DFT results

According to r2SCAN ΔSCF on r2SCAN+rVV10 geometries, a surface Al atom (bonded to 5 O; 0.7 Å below the adsorbate-free surface's top heavy atom) beside reacted GaMe3 (split into CH3Ga (on O) and 2 × CH3 (on Al)) on clean α-Al2O3(0001) surface (adsorbate coverage of 0.73 per nm²) (remark: its lab check passed, but had no case like this; other products may be lower) has an Al 2p3/2 BE shift from the substrate signal of -0.07 eV, an initial-state Al 2p3/2 chemical shift referenced to the substrate signal of -0.23 eV and a relaxation contribution to the Al 2p3/2 chemical shift with respect to the substrate peak of 0.16 eV.